{"formula": "Ge2N2O", "sg": "No. 9", "xc": "optB86b-vdW", "effective mass of electrons [m0]": 0.31}
{"formula": "bismuth selenoiodide", "sg": "No. 62", "case": "in the BiSI lattice", "xc": "r²SCAN+rVV10", "effective mass of electrons [m0]": 0.28}
{"formula": "CrCl2", "sg": "Pnn2", "xc": "DFT-PBEsol", "remark": "doubtful", "effective mass of electrons [m0]": 1.85}
{"formula": "Al2O3", "sg": "R3m", "case": "-1.2% uniaxial strain along [0001]", "xc": "PBE+D4", "effective mass of electrons [m0]": 0.36}
{"formula": "Ti2Si3C5", "sg": "No. 156", "case": "+0.8% uniaxial strain parallel to [1-100]", "xc": "DFT-PBE", "remark": "doubtful", "effective mass of electrons [m0]": 0.80}
{"formula": "lutetium tantalate", "sg": "No. 13", "xc": "DFT-PBE", "remark": "doubtful", "effective mass of electrons [m0]": 1.58}
{"formula": "NaGe3P3", "sg": "Pmc21", "case": "-3% biaxial strain in the (001) plane, other dimensions held", "xc": "DFT-PBE", "effective mass of electrons [m0]": 0.37}
{"formula": "GeSi2N4", "sg": "No. 160", "xc": "GFN1-xTB (tight binding)", "effective mass of electrons [m0]": 0.60}
{"formula": "GaAl5P3As3", "sg": "No. 156", "case": "under biaxial strain of -2% in the (0001) plane", "xc": "DFT-PBEsol", "effective mass of electrons [m0]": 0.32}
{"formula": "Mg3Cd3S5Se", "sg": "P3m1", "xc": "revPBE", "effective mass of electrons [m0]": 0.19}
{"formula": "CsRbH2", "sg": "No. 123", "xc": "DFT (r2SCAN)", "effective mass of electrons [m0]": 0.49}
{"formula": "BaCaTi2O6", "sg": "No. 123", "case": "+0.8% uniaxial strain parallel to [110]", "xc": "DFT (r2SCAN)", "effective mass of electrons [m0]": 0.62}
{"formula": "Ge3Si3N8", "sg": "No. 174", "case": "(0001) biaxial strain, ε∥ = +3%, ε⊥ = 0", "xc": "DFT-PBEsol", "effective mass of electrons [m0]": 0.33}
{"formula": "WMo3S8", "sg": "No. 187", "case": "+0.75% uniaxial strain parallel to [11-20]", "xc": "PBE+D3(BJ)", "remark": "doubtful", "effective mass of electrons [m0]": 0.61}
{"formula": "yttrium orthoaluminate", "sg": "No. 155", "case": "uniaxial ε_[0001] = -3%, ε⊥ = 0", "xc": "DFT-PBE", "effective mass of electrons [m0]": 0.52}
{"formula": "cadmium fluoride", "case": "2D sheet, +1.6% uniaxial strain along the shortest lattice vector", "xc": "DFT-PBE", "effective mass of electrons [m0]": 0.55}